Simulation summary

According to r²SCAN, ScFeGe2 in Pbam has a mean Bader basin volume (Sc) of 11.0 Å³, a mean Bader basin volume (Fe) of 12.8 Å³ and a mean Bader basin volume (Ge) of 19.5 Å³.

According to r²SCAN, Ca3Ag4In in No. 123 has a mean Bader basin volume (Ca) of 14.5 Å³, a mean Bader basin volume (Ag) of 29.7 Å³ and a mean Bader basin volume (In) of 24.8 Å³.

According to r²SCAN, EuCdPb in No. 186 has a mean Bader basin volume (Eu) of 22.9 Å³, a mean Bader basin volume (Cd) of 27.1 Å³ and a mean Bader basin volume (Pb) of 37.1 Å³.

At the r²SCAN level, TaGeAs in No. 129 shows a mean Bader basin volume (Ta) of 14.1 Å³, a mean Bader basin volume (Ge) of 16.5 Å³ and a mean Bader basin volume (As) of 20.2 Å³.

At the r2SCAN+rVV10 level, NaInSn2Br6 in No. 1 shows a mean Bader basin volume (Na) of 10.1 Å³, a mean Bader basin volume (In) of 32.6 Å³, a mean Bader basin volume (Sn) of 27.9 Å³ and a mean Bader basin volume (Br) of 39.1 Å³.

At the r2SCAN+rVV10 level, C14H8Br2F2O2 in No. 14 shows a mean Bader basin volume (C) of 9.9 Å³, a mean Bader basin volume (H) of 6.3 Å³, a mean Bader basin volume (O) of 14.5 Å³, a mean Bader basin volume (Br) of 34.4 Å³ and a mean Bader basin volume (F) of 15.0 Å³.

At the r²SCAN level, ZrPd2Au2 in No. 12 shows a mean Bader basin volume (Zr) of 12.6 Å³, a mean Bader basin volume (Pd) of 16.9 Å³ and a mean Bader basin volume (Au) of 19.2 Å³.

At the r²SCAN level, Ba3Ga2 in No. 176 shows a mean Bader basin volume (Ba) of 36.0 Å³ and a mean Bader basin volume (Ga) of 45.2 Å³.

According to r2SCAN+U, LaCrO3 (lanthanum chromium oxide) in No. 221 has a mean Bader basin volume (La) of 17.6 Å³, a mean Bader basin volume (Cr) of 6.9 Å³ and a mean Bader basin volume (O) of 11.2 Å³.

According to r2SCAN+rVV10, C2H4N12 in P21/c has a mean Bader basin volume (C) of 5.2 Å³, a mean Bader basin volume (H) of 3.0 Å³ and a mean Bader basin volume (N) of 13.0 Å³.

At the r²SCAN level, BaZr(PO4)2 in No. 147 shows a mean Bader basin volume (Ba) of 24.9 Å³, a mean Bader basin volume (Zr) of 10.0 Å³, a mean Bader basin volume (P) of 2.8 Å³ and a mean Bader basin volume (O) of 16.7 Å³.

According to r2SCAN+rVV10, CsRb2CaCl5 in No. 71 has a mean Bader basin volume (Cs) of 40.9 Å³, a mean Bader basin volume (Rb) of 28.3 Å³, a mean Bader basin volume (Ca) of 12.5 Å³ and a mean Bader basin volume (Cl) of 36.0 Å³.